low-density amorphous structure of InGaZnO4 at 4.75 grams per cubic centimetre, O atom (neighbours In at 2.10 Å (which has 5 O), In at 2.11 Å (5 O), In at 2.14 Å (4 O); 2.19 Å from the defect) at an O vacancy holding one H (charge -1; as H on metal; the missing O was bonded to 3 In; nearest metals In at 2.0 Å, In at 2.2 Å, In at 2.3 Å, Ga at 3.2 Å and Zn at 3.6 Å); LAK on r2SCAN geometries (remark: such values missed their lab check; a learned potential made the glass; it may ionize in a larger cell; metals trap two of the electrons, and in HSE06 such forms are almost never as stable as charge +1); ¹⁷O QCC (C_Q) 3.37 MHz; asymmetry parameter of the nuclear quadrupole interaction 0.49
amorphous indium gallium zinc oxide with an atomic ratio of In:Ga:Zn = 1:2:1, O atom (bonded to 3 In and 1 Zn; 2.97 Å from the defect) at interstitial H (charge +1; as a hydroxyl; nearest metals Zn at 2.4 Å, Ga at 2.4 Å, In at 2.4 Å, Ga at 2.8 Å and In at 2.8 Å); LAK on r2SCAN geometries (remark: such values missed their lab check; a learned potential made the glass); ¹⁷O QCC (C_Q) -2.29 MHz
amorphous indium gallium zinc oxide with an atomic ratio of In:Ga:Zn = 2:1:1, O atom (bonded to 2 In and 1 Zn; 3.25 Å from the defect) at an O vacancy holding one H (charge -1; as H on metal; the missing O was bonded to 2 In and 1 Ga; nearest metals In at 1.9 Å, Ga at 2.1 Å, In at 2.3 Å, Zn at 2.7 Å and Zn at 3.2 Å); HSE06 on r2SCAN geometries (remark: such values missed their lab check; a learned potential made the glass; it may ionize in a larger cell; metals trap two of the electrons, and in HSE06 such forms are almost never as stable as charge +1); ¹⁷O QCC (C_Q) -5.55 MHz
amorphous indium gallium zinc oxide with an atomic ratio of In:Ga:Zn = 5:1:6, O atom (bonded to 1 In and 3 Zn; 2.94 Å from the defect) at an O vacancy holding one H (charge -1; as H on metal; the missing O was bonded to 2 In and 2 Zn; nearest metals Zn at 1.8 Å, In at 2.0 Å, Zn at 2.3 Å, In at 2.7 Å and In at 3.7 Å); LAK on r2SCAN geometries (remark: such values missed their lab check; a learned potential made the glass; it may ionize in a larger cell; metals trap two of the electrons, and in HSE06 such forms are almost never as stable as charge +1); ¹⁷O QCC (C_Q) -1.91 MHz
amorphous In-Ga-Zn oxide (In:Ga:Zn = 1:3:2), O atom (bonded to 2 In and 1 Ga; to 2 In, 1 Ga and 1 Zn without the defect; 3.18 Å from the defect) at interstitial H (charge -1; as a hydroxyl; nearest metals Ga at 2.5 Å, Zn at 2.5 Å, Ga at 2.6 Å, In at 3.0 Å and Zn at 3.4 Å); r²SCAN (remark: such values missed their lab check; a learned potential made the glass; metals trap two of the electrons, and in HSE06 such forms are almost never as stable as charge +1); ¹⁷O QCC (C_Q) 5.21 MHz; asymmetry parameter of the nuclear quadrupole interaction 0.58
amorphous indium gallium zinc oxide with an atomic ratio of In:Ga:Zn = 3:1:2, O atom (of a hydroxyl; neighbours Zn at 2.09 Å (which has 4 O), In at 2.20 Å (5 O), In at 2.33 Å (6 O); H at 0.984 Å; 0.98 Å from the defect) at interstitial H (charge -1; as a hydroxyl; nearest metals Zn at 2.3 Å, Zn at 2.5 Å, In at 2.8 Å, In at 2.8 Å and Zn at 2.9 Å); r²SCAN (remark: such values missed their lab check; a learned potential made the glass; it may ionize in a larger cell; metals trap two of the electrons, and in HSE06 such forms are almost never as stable as charge +1); ¹⁷O QCC (C_Q) -4.96 MHz; asymmetry parameter of the nuclear quadrupole interaction 0.22
amorphous indium gallium zinc oxide with an atomic ratio of In:Ga:Zn = 2:2:1, O atom (bonded to 2 Ga and 1 Zn at 1.83 to 1.94 Å), defect-free, quenched sample 8; HSE06 on r2SCAN geometries (remark: such values missed their lab check; a learned potential made the glass); ¹⁷O QCC (C_Q) 6.05 MHz